DFT results

- 1T-platinum diselenide, phosphorus dopant on a selenium site (P_{Se}), 8.33% P: r2SCAN+D3(BJ) (remark: doubtful: the average over energy may be far from the value at the Fermi level itself, and can even change the other way) electronic DOS in a window of about ±0.4 eV centered on the Fermi energy 0.184 states/eV per atom
- Li3In [I4/mmm]: PET-OMAD-S (machine-learned potential) V/N 17.6 Å3/atom